According to r2SCAN, La3Pt4Zn4 (Immm) has a linear thermal expansion coefficient α_a at room temperature of 13.4 ppm/K, a thermal expansion coefficient along the b axis at room temperature of 15.7 ppm/K and a linear thermal expansion coefficient along the c axis at room temperature of 10.0 ppm/K.
According to r2SCAN, LiMgAlF6 (P321) (at 600 K) has a lattice component of thermal conductivity (κ_l) of 3.2 W/m·K, a lattice contribution to thermal conductivity in the isotopically pure limit of 3.3 W/m·K, a lattice thermal conductivity at a crystallite size of 100 nm of 2.9 W/m·K, a phonon thermal diffusivity D_ph of 0.84 mm²/s, an isochoric heat capacity per unit volume of 3.88 MJ/(m³ K) and a heat-capacity-weighted anharmonic linewidth (% of frequency) of 5.2.
At the HSE06 + spin-orbit coupling level, conduction-band electrons in Cs2LiScI6 (P-3m1) shows a Seebeck coefficient at 600 K and a carrier concentration of 1e+18 cm⁻³ of -705 μV/K, a Seebeck coefficient at 600 K and a carrier concentration of 1e+19 cm⁻³ of -507 μV/K, a Seebeck coefficient at 600 K and a carrier concentration of 1e+20 cm⁻³ of -313 μV/K and a Seebeck coefficient at 600 K and a carrier concentration of 1e+21 cm⁻³ of -140 μV/K.
According to r2SCAN + spin-orbit coupling, LaYCu2O2Se2 (P4mm) has an intrinsic thermopower at 900 K with a scattering rate proportional to the density of states of -900 μV/K.